{"formula": "GaCu2CaGe(100)", "sg": "Imm2, orthorhombic", "case": "12.0 Å film", "xc": "MACE-MPA-0 (machine-learned potential)", "γ_surf [J/m^2]": 0.88}
{"formula": "Ba2Li2PSb(11-20)", "sg": "P-6m2, hexagonal", "case": "7.0 Å film", "xc": "r²SCAN", "valence band maximum below the vacuum level [eV]": 2.96}
{"formula": "HgZnPd2La", "sg": "F222, orthorhombic", "xc": "r²SCAN", "near-Fermi-level density of states (DOS, window half-width ≈ 0.4 eV) [states/eV per atom]": 0.492, "Hill-averaged shear modulus GH [GPa]": 14.91, "polycrystalline Young's modulus (Hill) [GPa]": 42.41, "enthalpy of mixing ΔH_mix from the I4/mmm end members LaPd2Zn2 and LaPd2Hg2 [meV/atom]": 22.83, "Poisson's ratio (Voigt–Reuss–Hill average)": 0.423, "polycrystalline longitudinal sound velocity [km/s]": 3.364}
{"formula": "Sr3AsSb", "sg": "Pmmn, orthorhombic", "xc": "mTASK", "calculated largest eigenvalue gap in the neighborhood of the Fermi level [eV]": 2.187, "calculated energy gap between occupied and unoccupied states [eV]": 2.187}
{"formula": "Ga8TeSe5S2", "sg": "P3m1, trigonal", "case": "neutral S vacancy (V(S)) (site 2 of 2), 48-atom cell, from the pure elements", "xc": "MACE-MPA-0+D3(BJ) (machine-learned potential)", "remark": "doubtful", "defect formation energy [eV]": 3.13}
{"formula": "MoW2Ge3Si3", "sg": "Fmm2, orthorhombic", "case": "Ga-for-Si substitution (Ga(Si)) (next to 1 Ge, 4 Mo, 4 Si and 1 W), 1 in 12", "xc": "HSE", "near-Fermi-level density of states (DOS, window half-width ≈ 0.4 eV) [states/eV per atom]": 0.151}
{"formula": "cadmium(II) sulfide (CdS)", "sg": "R3m, rhombohedral", "case": "(11-20) surface, 6.2 Å film", "xc": "HSE", "avg. NN distance rNN [angstrom]": 2.480, "extent of the slab's atomic coordinates along the surface normal [angstrom]": 4.390, "shortest nearest-neighbor distance [angstrom]": 2.444}
{"formula": "Al3Au2IrHf3", "sg": "P31m, trigonal", "case": "neutral Au vacancy (V(Au)), 27-atom cell", "xc": "HSE", "near-Fermi-level density of states (DOS, window half-width ≈ 0.4 eV) [states/eV per atom]": 0.389}
{"formula": "La8Ge5Bi", "sg": "I-4, tetragonal", "case": "Ga-for-Ge substitution (Ga(Ge)) (site 1 of 2), 1 in 10", "xc": "PET-MAD-S 1.6 (machine-learned potential)", "substitution energy E_sub [eV]": 1.18}
{"formula": "Ag4Cd6Sr", "sg": "P-6m2, hexagonal", "xc": "GGA-PBEsol", "volume per atom [Å^3/atom]": 21.6}
{"formula": "chalcopyrite cadmium tin diarsenide", "sg": "I-42d, tetragonal", "case": "O-for-As substitution (O(As)), 6.25% O", "xc": "HSE", "calculated energy gap between occupied and unoccupied states [eV]": 0.000}
{"formula": "V4CP2N", "sg": "P-3m1, trigonal", "case": "O-for-N substitution (O(N)), 1 in 4", "xc": "r²SCAN", "substitution energy E_sub [eV]": -0.89}
{"formula": "RhFrF6", "sg": "R-3, rhombohedral", "case": "O-for-F substitution (O(F)), 1 in 18", "xc": "GGA-PBEsol", "near-Fermi-level density of states (DOS, window half-width ≈ 0.4 eV) [states/eV per atom]": 0.500, "spin polarization ratio near the Fermi energy [%]": -59.40, "total spin moment ms of the cell [μ_B]": 6.986, "maximum spin magnetic moment on a single atom [μ_B]": 1.113}
{"formula": "Cu2SiTe3", "sg": "Cc, monoclinic", "xc": "HSE", "ρ [g cm⁻³]": 5.675, "avg. NN distance rNN [angstrom]": 2.536, "length of lattice vector a [angstrom]": 7.245, "lattice parameter b [angstrom]": 12.68, "cell parameter along the c axis [angstrom]": 7.233, "conventional-cell β [deg]": 108.6, "lab value": "Cu2SiTe3 (phase not stated): density = 5.69 g/cm³ (300 K)"}
{"formula": "cobalt trichloride (CoCl3)", "sg": "P-31m, trigonal", "xc": "MGGAC", "calculated Eg^dir [eV]": 2.349}
{"formula": "MnCaCsCl6(100)", "sg": "C2, monoclinic", "case": "3.5 Å film", "xc": "r²SCAN", "EA [eV]": 5.84}
{"formula": "AlCd2AgS4", "sg": "I-42m, tetragonal", "xc": "HSE", "average electron effective mass [mₑ]": 0.21}
{"formula": "Pb2GeBr6", "sg": "P-31m, trigonal", "case": "2D form, 4 layers", "xc": "r2SCAN+rVV10", "valence band maximum below the vacuum level [eV]": 6.39}
{"formula": "AlAu(001)", "sg": "P4/nmm, tetragonal", "case": "5.3 Å film", "xc": "GGA-PBEsol", "remark": "doubtful", "near-Fermi-level density of states (DOS, window half-width ≈ 0.2 eV) [states/eV per atom]": 0.308}
{"formula": "ZnBe3Te4", "sg": "P-43m, cubic", "xc": "B1WC", "volume per atom [Å^3/atom]": 23.4}
{"formula": "Mo3V2Nb4(0001)", "sg": "P-3m1, trigonal", "case": "16.3 Å film", "xc": "GGA-PBEsol", "γ_surf [J/m^2]": 3.17}
{"formula": "ZnCuRhHf(110)", "sg": "F-43m, cubic", "case": "10.9 Å film", "xc": "r2SCAN+SOC", "near-Fermi-level density of states (DOS, window half-width ≈ 0.2 eV) [states/eV per atom]": 0.635}
{"formula": "TlRb2Br3", "sg": "Immm, orthorhombic", "xc": "r²SCAN", "volume per atom [Å^3/atom]": 40.0}
{"formula": "MoW(111)", "sg": "Fd-3m, cubic", "case": "7.3 Å film", "xc": "DFT-LDA", "near-Fermi-level density of states (DOS, window half-width ≈ 0.2 eV) [states/eV per atom]": 0.808}